Calculated properties

crystal; space group; method; volume per atom [Å^3/atom]
ordered Zr0.25Ti0.75Si0.5Ge0.5; Pm; r2SCAN; 16